Calculated properties

| Compound | Symmetry | Theory | Remark | Result | observed |
|---|---|---|---|---|---|
| PtSi (101) grown on rhombohedral InSe (0001) | - | r2SCAN+rVV10 | this method failed a lab check: work of separation | separation work 0.428 J/m2 | - |
| HfSi2 (010) grown on Cu2ZnGeSe4 (001) | - | r2SCAN+rVV10 | this method failed a lab check: work of separation | separation work 1.89 J/m2 | - |
| InP–InAs heterointerface on a (001) InP substrate | - | HSE06+SOC | - | E_c(InAs) - E_c(InP) -0.485 eV; E_v(InP) - E_v(InAs) -0.581 eV; calculated band gap of InP 1.38 eV; calculated band gap of InAs 0.319 eV | the interface of InP with InAs: conduction band offset = 0.5 eV (InP's edge is the higher) |
| La3CS2 | Fddd | r2SCAN | - | formation energy from the elements -1.7 eV/atom | - |
| rhombohedral LaAlO3 (11-20)/YAlO3 (001) heterojunction | - | r2SCAN+rVV10 with HSE06 band edges | - | E_v(LaAlO3) - E_v(YAlO3) 0.0941 eV; E_c(LaAlO3) - E_c(YAlO3) -2.02 eV | - |
| YB2 (10-11) grown on AlInAs2 (112) [zincblende (110)] | - | r2SCAN+rVV10 | - | minimum interfacial distance 2.12 Å; interfacial dipole -1.18 eV | - |
| P63/mmc Pr(0001) on Fm-3m PrH2(111) | - | r2SCAN+rVV10 | - | separation work 1.38 J/m2; minimum interfacial distance 2.37 Å; contact potential difference Φ(Pr) − Φ(PrH2) 0.458 eV | - |
| Ca2Ta2O7 (110) grown on BaSnO3 (110) | - | r2SCAN+rVV10 | - | separation work 1.12 J/m2; minimum interfacial distance 1.99 Å; interfacial dipole 0.0159 eV | - |